KAgZn2Cl6 in C2/c, monoclinic by r²SCAN+rVV10 → mean Bader effective charge QB of K 0.86 e, mean Bader effective charge QB of Ag 0.63 e, mean Bader effective charge QB of Zn 1.18 e, mean Bader effective charge QB of Cl -0.64 e
NbSe2Cl2 in P-1, triclinic by r²SCAN+rVV10 → mean Bader effective charge QB of Nb 1.74 e, mean Bader effective charge QB of Se -0.24 e, mean Bader effective charge QB of Cl -0.63 e
Sr2Ag2Ge in C2/m, monoclinic by r2SCAN → mean Bader effective charge QB of Sr 1.37 e, mean Bader effective charge QB of Ag -0.85 e, mean Bader effective charge QB of Ge -1.05 e
CaInGaF6 in P312, trigonal by r2SCAN → mean Bader effective charge QB of Ca 1.69 e, mean Bader effective charge QB of In 0.98 e, mean Bader effective charge QB of Ga 2.18 e, mean Bader effective charge QB of F -0.81 e
Ta2NiZn3 in P63/mmc, hexagonal by r2SCAN → mean Bader effective charge QB of Ta 0.72 e, mean Bader effective charge QB of Ni -0.66 e, mean Bader effective charge QB of Zn -0.26 e
Ti2Ni2Sn in P4/mbm, tetragonal by r2SCAN → mean Bader effective charge QB of Ti 1.37 e, mean Bader effective charge QB of Ni -1.16 e, mean Bader effective charge QB of Sn -0.43 e
LuOsO4 in P-1, triclinic by r2SCAN → mean Bader effective charge QB of Lu 2.25 e, mean Bader effective charge QB of Os 2.38 e, mean Bader effective charge QB of O -1.16 e
BaTl2Sb in P4mm by r²SCAN+rVV10 → mean Bader effective charge QB of Ba 1.27 e, mean Bader effective charge QB of Tl -0.10 e, mean Bader effective charge QB of Sb -1.06 e
K2MgMnBr6 in P21/c, monoclinic by r²SCAN+U+rVV10 → mean Bader effective charge QB of K 0.85 e, mean Bader effective charge QB of Mg 1.72 e, mean Bader effective charge QB of Mn 1.38 e, mean Bader effective charge QB of Br -0.80 e
K2EuMgSb2 in Pmc21 by r²SCAN+rVV10 → mean Bader effective charge QB of K 0.72 e, mean Bader effective charge QB of Eu 1.28 e, mean Bader effective charge QB of Mg 1.49 e, mean Bader effective charge QB of Sb -2.11 e
Zn4CrSe5 in Cm by r2SCAN → mean Bader effective charge QB of Zn 0.83 e, mean Bader effective charge QB of Cr 1.08 e, mean Bader effective charge QB of Se -0.88 e
Ta3Mo in Cmmm, orthorhombic by r2SCAN → mean Bader effective charge QB of Ta 0.20 e, mean Bader effective charge QB of Mo -0.60 e